Computed values

(0001)-oriented Ru with a (2×2) superstructure of hcp-bound O (one O per four surface Ru atoms), reaction Ru(EtCp)2 → C14H17Ru* + H* (by C-H scission, with the H going to the surface's O; Ru(EtCp)2 = bis(ethylcyclopentadienyl)ruthenium), supercell area 1.01 nm², p_gas = 10 Pa
functional: transition-state theory on rev-vdW-DF2//r2SCAN+rVV10
remark: this method missed its lab check on sticking probabilities; a higher saddle may lie on the way; crowded by its periodic images; the product can fall back, so it assumes a further step that takes 1 s; the saddle covers only part of the step; with estimated vibrations
base-10 logarithm of the per-site net rate in s⁻¹ at 150 °C, assuming no competing reactions: 0.3
base-10 logarithm of the per-site net rate in s⁻¹ at 250 °C, assuming no competing reactions: -2.3
base-10 logarithm of the per-site net rate in s⁻¹ at 350 °C, assuming no competing reactions: -4.2
base-10 logarithm of the per-site net rate in s⁻¹ at 450 °C, assuming no competing reactions: -5.5

a-Al2O3 (7.2 OH/nm²), reaction MoCl5 → MoCl4* + Cl* at a full inhibitor layer of pivalic acid (bound by tBuCOOH + OH* → C5H9O2* + H2O; 3.6 per nm²), supercell area 1.11 nm², p_gas = 10 Pa
functional: transition-state theory on r2SCAN+rVV10
remark: not checked against measurements; from a constrained structure, not a true saddle; one patch of a glass that a learned potential made; the final products' energy is unknown; the slab has a lower form; with estimated vibrations
base-10 logarithm of the per-site net rate in s⁻¹ at 250 °C, assuming no competing reactions: -33.2
base-10 logarithm of the per-site net rate in s⁻¹ at 400 °C, assuming no competing reactions: -26.3
base-10 logarithm of the per-site net rate in s⁻¹ at 550 °C, assuming no competing reactions: -21.9

amorphous SiO2 with 4.1 OH per nm², reaction O-H* + Hf(MeCp)2Me2 → O-Hf(MeCp)2Me* + CH4 (Hf(MeCp)2Me2 = dimethylbis(methylcyclopentadienyl)hafnium) at a full inhibitor layer of acetic acid (bound by AcOH + OH* → C2H3O2* + H2O; 3.4 per nm²), 1.45 nm² cell, gas at 10 Pa
functional: transition-state theory on r2SCAN+rVV10
remark: not checked against measurements; a spectator ligand has slipped on or left its metal; one patch of a glass that a learned potential made; the slab has a lower form; with estimated vibrations
base-10 logarithm of the per-site net rate in s⁻¹ at 150 °C, assuming no competing reactions: -11.2
base-10 logarithm of the per-site net rate in s⁻¹ at 250 °C, assuming no competing reactions: -9.5
base-10 logarithm of the per-site net rate in s⁻¹ at 350 °C, assuming no competing reactions: -8.3

clean W(110) surface, reaction [Cl]* + Hf(NMe2)4 → NMe2* + [Cl]Hf(NMe2)3 (Hf(NMe2)4 = tetrakis(dimethylamido)hafnium) at a full inhibitor layer of chlorotrimethylsilane (bound by SiMe3Cl → SiC3H9* + Cl*; 2.0 per nm²), supercell area 1.48 nm², p_gas = 10 Pa
functional: transition-state theory on optB88-vdW//r2SCAN+rVV10
remark: not checked against measurements; from a constrained structure, not a true saddle; with estimated vibrations
base-10 logarithm of the per-site net rate in s⁻¹ at 150 °C, assuming no competing reactions: -9.5
base-10 logarithm of the per-site net rate in s⁻¹ at 250 °C, assuming no competing reactions: -9.0
base-10 logarithm of the per-site net rate in s⁻¹ at 350 °C, assuming no competing reactions: -8.6

a-HfO2 (6.7 OH/nm²), reaction O-H* + Hf(MeCp)2Me(OMe) → O-Hf(MeCp)2Me* + MeOH (Hf(MeCp)2Me(OMe) = methoxo(methyl)bis(methylcyclopentadienyl)hafnium), supercell area 1.19 nm², p_gas = 10 Pa
functional: transition-state theory on ωB97M-V//r2SCAN+rVV10
remark: r2SCAN+rVV10 missed its lab check on sticking probabilities; a lower path may exist; one patch of a glass that a learned potential made
base-10 logarithm of the per-site net rate in s⁻¹ at 150 °C, assuming no competing reactions: -1.2
base-10 logarithm of the per-site net rate in s⁻¹ at 250 °C, assuming no competing reactions: 1.5
base-10 logarithm of the per-site net rate in s⁻¹ at 350 °C, assuming no competing reactions: 1.1
base-10 logarithm of the per-site net rate in s⁻¹ at 450 °C, assuming no competing reactions: 0.4

amorphous Si3N4 with 4.3 NH2 and 4.3 NH per nm², reaction Ru(tmm)(CO)3 → Ru(tmm)(CO)2* + CO (Ru(tmm)(CO)3 = tricarbonyl(trimethylenemethane)ruthenium) at a full inhibitor layer of acetylacetone (enol) (bound by Hacac + NH2* → C5H7O2* + NH3; 3.4 per nm²), less one molecule per cell,, 1.16 nm² cell, gas at 10 Pa
functional: transition-state theory on r2SCAN+rVV10
remark: not checked against measurements; from a constrained structure, not a true saddle; its edge-sharing tetrahedra may be unusually reactive; one patch of a glass that a learned potential made; the slab has a lower form; with estimated vibrations
base-10 logarithm of the per-site net rate in s⁻¹ at 150 °C, assuming no competing reactions: -15.7
base-10 logarithm of the per-site net rate in s⁻¹ at 250 °C, assuming no competing reactions: -12.7
base-10 logarithm of the per-site net rate in s⁻¹ at 350 °C, assuming no competing reactions: -10.7

clean Mo(110) surface, reaction GaMe3 → GaMe2* + Me* (GaMe3 = trimethylgallium) at a full inhibitor layer of butanethiol (bound by BuSH → C4H9S* + ½ H2; 5.9 per nm²), supercell area 1.54 nm², p_gas = 10 Pa
functional: transition-state theory on optB88-vdW//r2SCAN+rVV10
remark: not checked against measurements; a higher saddle may lie on the way; from a constrained structure, not a true saddle; the inhibitors move aside, over an unknown barrier; the product can fall back, so it assumes a further step that takes 1 s; the top may be a constrained point on the way into the layer; with estimated vibrations
base-10 logarithm of the per-site net rate in s⁻¹ at 150 °C, assuming no competing reactions: -32.7
base-10 logarithm of the per-site net rate in s⁻¹ at 250 °C, assuming no competing reactions: -29.2
base-10 logarithm of the per-site net rate in s⁻¹ at 350 °C, assuming no competing reactions: -26.8

a-TiO2 (4.1 OH/nm²), reaction OH* + BuSH → SBu* + H2O (BuSH = butanethiol), supercell area 1.46 nm², p_gas = 10 Pa
functional: transition-state theory on HSE06-D3(BJ)//r2SCAN+rVV10
remark: r2SCAN+rVV10 missed its lab check on sticking probabilities; one patch of a glass that a learned potential made
base-10 logarithm of the per-site net rate in s⁻¹ at 150 °C, assuming no competing reactions: 3.2
base-10 logarithm of the per-site net rate in s⁻¹ at 250 °C, assuming no competing reactions: 3.4
base-10 logarithm of the per-site net rate in s⁻¹ at 350 °C, assuming no competing reactions: 3.2
base-10 logarithm of the per-site net rate in s⁻¹ at 450 °C, assuming no competing reactions: 3.0

TiN(111), with a full layer of NH in the places of the next N, reaction N-H* + MoO2Cl2 → N-MoO2Cl* + HCl, 0.93 nm² cell, gas at 10 Pa
functional: transition-state theory on rev-vdW-DF2//r2SCAN+rVV10
remark: this method missed its lab check on sticking probabilities; crowded by its periodic images; the adsorbed molecule is an ion
base-10 logarithm of the per-site net rate in s⁻¹ at 150 °C, assuming no competing reactions: -3.3
base-10 logarithm of the per-site net rate in s⁻¹ at 250 °C, assuming no competing reactions: -2.9
base-10 logarithm of the per-site net rate in s⁻¹ at 350 °C, assuming no competing reactions: -2.5
base-10 logarithm of the per-site net rate in s⁻¹ at 450 °C, assuming no competing reactions: -2.2

clean Cu(111) surface, reaction Si(nPr)(OMe)3 → Si(nPr)(OMe)2* + OMe* (Si(nPr)(OMe)3 = trimethoxy(propyl)silane), supercell area 1.48 nm², p_gas = 10 Pa
functional: transition-state theory on rev-vdW-DF2//r2SCAN+rVV10
remark: this method missed its lab check on sticking probabilities; the product can fall back, so it assumes a further step that takes 1 s
base-10 logarithm of the per-site net rate in s⁻¹ at 150 °C, assuming no competing reactions: -14.8
base-10 logarithm of the per-site net rate in s⁻¹ at 250 °C, assuming no competing reactions: -14.9
base-10 logarithm of the per-site net rate in s⁻¹ at 350 °C, assuming no competing reactions: -15.0
base-10 logarithm of the per-site net rate in s⁻¹ at 450 °C, assuming no competing reactions: -15.0

m-ZrO2(-111) hydroxylated with 4.5 bridging OH nm⁻², reaction O-H* + Mo(NtBu)2(NMe2)2 → O-Mo(NtBu)2(NMe2)* + HNMe2 (Mo(NtBu)2(NMe2)2 = bis(tert-butylimido)bis(dimethylamido)molybdenum), supercell area 1.33 nm², p_gas = 10 Pa
functional: transition-state theory on optB88-vdW//r2SCAN+rVV10
remark: r2SCAN+rVV10 missed its lab check on sticking probabilities; a lower path may exist; includes a rearrangement of the surface
base-10 logarithm of the per-site net rate in s⁻¹ at 150 °C, assuming no competing reactions: 4.2
base-10 logarithm of the per-site net rate in s⁻¹ at 250 °C, assuming no competing reactions: 4.1
base-10 logarithm of the per-site net rate in s⁻¹ at 350 °C, assuming no competing reactions: 3.9
base-10 logarithm of the per-site net rate in s⁻¹ at 450 °C, assuming no competing reactions: 2.8